Simulation summary

Q: What does r²SCAN+rVV10, for the best-conducting or the mean polarisation give for Ta13W3 (Amm2) (remark: above a zero of ε1 at 2.00 eV that is too damped to count)?
A: The E_pl of the lowest plasmon mode (best-conducting or average polarization) is 22.95 eV.